Calculated properties

1. L10 AuCu, Mo_Au defect, 1 in every 16 substituted: r2SCAN lattice constant a 2.837 Å, lattice constant c 3.596 Å, mean distance from the doped site to its 12 nearest neighbours 2.708 Å, change in volume per atom -0.330 %
2. Pd5Au2Te (space group C2/m): r2SCAN lattice constant a 5.854 Å, lattice constant b 5.855 Å, lattice constant c 8.180 Å
3. Cu1 Sn4 (space group P4/nbm): r2SCAN lattice constant a 6.324 Å, lattice constant c 6.042 Å, density 7.400 g/cm³, mean distance to the nearest neighbour 2.786 Å, shortest distance between two atoms 2.786 Å
4. Ca2 Co1 Sn8 (space group P4/mmm): r2SCAN lattice constant a 4.633 Å, lattice constant c 12.56 Å